First-principles data

DFT (PBEsol) run on ordered Mg₀.₅Cd₀.₅S₀.₅Se₀.₅ (space group R3m), +1.5% axial strain along [0001] at fixed cross-section finished: energy relative to the unstrained structure = 1.505 meV per atom, uniaxial tensile stress (negative in compression) = 1.265 GPa
MACE-MPA-0 (machine-learned potential) run on Ti-Fe-Co-Ir compound Ti₆Fe₂Co₃Ir (space group I4mm), biaxially strained by -4.5% in the (110) plane, cell otherwise fixed finished: energy relative to the unstrained structure = 70.03 meV per atom, average in-plane normal stress (+ tensile, − compressive) = -20.42 GPa
PET-OMat-S (machine-learned potential) run on tungsten titanium iridium oxide WTiIr₂O₈ (space group Cmm2), biaxially strained by +1% in the (100) plane finished: energy relative to the unstrained structure = 3.483 meV per atom, average in-plane normal stress (+ tensile, − compressive) = 4.849 GPa
DFT (r2SCAN) run on cesium copper bromide CsCuBr₃ (space group I4/mmm), +2.4% axial strain along [001] at fixed cross-section finished: energy relative to the unstrained structure = 1.263 meV per atom, uniaxial tensile stress (negative in compression) = 0.587 GPa
r2SCAN+D3(BJ) run on ordered Ti₀.₂₅Zr₀.₇₅SSe (space group P3m1), +0.5% [11̄00] uniaxial strain finished: energy relative to the unstrained structure = 0.196 meV per atom, uniaxial tensile stress (negative in compression) = 0.616 GPa
hybrid DFT (HSE06) run on CGe₄Si₄Sn (space group Cm), biaxially strained by +1.5% in the (100) plane finished: energy relative to the unstrained structure = 5.316 meV per atom, average in-plane normal stress (+ tensile, − compressive) = 2.788 GPa
PET-OMat-S (machine-learned potential) run on cobalt tungsten silicide Co₂WSi₃ (space group P4̄m2), biaxially strained by +1.6% in the (001) plane, cell otherwise fixed finished: energy relative to the unstrained structure = 9.100 meV per atom, average in-plane normal stress (+ tensile, − compressive) = 6.359 GPa
DFT (PBEsol) run on copper mercury tin sulfide Cu₂HgSnS₄ (space group I4̄2m), -1.5% [100] uniaxial strain finished: energy relative to the unstrained structure = 0.629 meV per atom, uniaxial tensile stress (negative in compression) = -0.588 GPa